First-principles data

Si(100)-(2×1), with one Cl on each dimer atom, C atom (bonded to 2 H and 2 C; one of 2 alike) of intact adsorbed BuNH2, coverage 0.85 per nm²; PBEsol ΔSCF on r2SCAN+rVV10 geometries; BE(C 1s) relative to E_vac of the surface prior to adsorption (single-line experimental calibration): 290.81 eV
CoSi2(111) (bare, Si-Co-Si termination), C atom (bonded to 3 H and Al; one of 2 alike) of intact adsorbed AlMe2Cl, coverage = 0.91/nm2; PBEsol ΔSCF on r2SCAN+rVV10 geometries (remark: its lab check passed, but had no case like this; at best metastable, as a reacted form is lower); C 1s core-level binding energy (CLBE, Fermi-level reference, aligned to one measured peak): 282.70 eV
Ir(111), with a quarter layer of O in fcc hollows (2×2), C atom (bonded to 3 H and C; 2.7 Å above the adsorbate-free surface's top heavy atom) of intact adsorbed Ru(EtCp)2, coverage 0.98 per nm²; PBEsol ΔSCF on r2SCAN+rVV10 geometries (remark: its lab check passed, but had no case like this; partly dissociated, with a bond stretched by over 18%; the hole is probably overscreened in this small cell); C 1s core-level binding energy (CLBE, Fermi-level reference, aligned to one measured peak): 284.56 eV
gaseous 1,4-di-tert-butyl-1,4-diazabutadiene (tBu-dad), C atom (bonded to N and 3 C; one of 2 alike), single molecule in vacuum; r2SCAN ΔSCF on r2SCAN+rVV10 geometries; vacuum-referenced C 1s core-level binding energy calibrated against one experimental peak: 291.27 eV; C 1s binding energy shift relative to C bonded to 4 H in gas-phase CH4: 0.43 eV; C 1s XPS shift due to initial-state effects, relative to C with 4 bonded H neighbors in CH4 vapor: 1.77 eV; C 1s core-level shift minus its initial-state part, relative to C bonded to 4 H in gas-phase CH4: -1.34 eV
TMS-functionalized α-cristobalite SiO2(101) with 2.4 O-TMS and 2.4 OH per nm², C atom (bonded to 3 H and C; one of 2 alike) of intact adsorbed AlMe2(OiPr), coverage = 0.61/nm2; r2SCAN ΔSCF on r2SCAN+rVV10 geometries (remark: its lab check passed, but had no case like this; one of several forms of this termination); BE(C 1s) relative to E_vac of the surface prior to adsorption (single-line experimental calibration): 288.96 eV
bare Ru(0001), C atom (in C2H6N; bonded to 3 H and N; one of 2 alike) of the adsorbed product of the step Hf(NMe2)4 → Hf(NMe2)3* + NMe2*, coverage 0.99 per nm²; RPBE ΔSCF on r2SCAN+rVV10 geometries (remark: its lab check passed, but had no case like this; the product may have lower forms); C 1s core-level binding energy (CLBE, Fermi-level reference, aligned to one measured peak): 285.23 eV
gaseous 1-dimethylamino-2-methyl-2-propanol (Hdmamp), C atom (bonded to 3 H and N; one of 2 alike), single molecule in vacuum; PBEsol ΔSCF on r2SCAN+rVV10 geometries; vacuum-referenced C 1s core-level binding energy calibrated against one experimental peak: 291.38 eV; C 1s binding energy shift relative to C bonded to 4 H in gas-phase CH4: 0.54 eV
hydroxylated bixbyite Y2O3(111), with 3.1 bridging OH per nm², C atom (in C2H5S; bonded to 2 H, C and S) of the adsorbed product of the step OH* + EtSH → SEt* + H2O, coverage 0.52 per nm²; HSE06 ΔSCF on r2SCAN+rVV10 geometries (remark: its lab check passed, but had no case like this; the product may have lower forms); BE(C 1s) relative to E_vac of the surface prior to adsorption (single-line experimental calibration): 289.70 eV
HfO2(001) (monoclinic, clean surface), C atom (in C5H7O2; bonded to O and 2 C; one of 2 alike) of reacted acetylacetone (enol) (split into C5H7O2 (on Hf) and H (on O)), coverage = 0.95/nm2; HSE06 ΔSCF on r2SCAN+rVV10 geometries (remark: its lab check passed, but had no case like this; the surface is metastable, as it has a lower form; other products may be lower; less sure, as electrons probably drifted into a level that the hole pulls down); BE(C 1s) relative to E_vac of the surface prior to adsorption (single-line experimental calibration): 293.40 eV
gaseous triisopropoxyborane (B(OiPr)3), C atom (bonded to 3 H and C; one of 6 alike), single molecule in vacuum; HSE06 ΔSCF on r2SCAN+rVV10 geometries; vacuum-referenced C 1s core-level binding energy calibrated against one experimental peak: 290.31 eV; C 1s binding energy shift relative to C bonded to 4 H in gas-phase CH4: -0.53 eV
pristine TiN (100) facet, C atom (bonded to 3 H and C) of intact adsorbed butanal, coverage = 0.86/nm2; RPBE ΔSCF on r2SCAN+rVV10 geometries (remark: its lab check passed, but had no case like this; the hole is probably overscreened in this small cell; a charge-transfer final state, so the main line may lie higher); C 1s core-level binding energy (CLBE, Fermi-level reference, aligned to one measured peak): 285.96 eV
pristine NiAl (110) facet, C atom (in C5O5W; bonded to O and W; one of 4 alike) of reacted W(CO)6 (split into C5O5W (on Al and Ni) and CO (on Ni)), coverage = 1.08/nm2; r2SCAN ΔSCF on r2SCAN+rVV10 geometries (remark: its lab check passed, but had no case like this; other products may be lower); C 1s core-level binding energy (CLBE, Fermi-level reference, aligned to one measured peak): 285.99 eV